[r2SCAN meta-GGA] Ge DB (three Ge back bonds) with the DB atom replaced by P near the GeO2/Ge(001) interface, 1.4 angstroms inside the germanium from interface 2 (remark: one site in one model; shallow levels aren't counted): q for all E_F within the Ge band gap = 0.00 e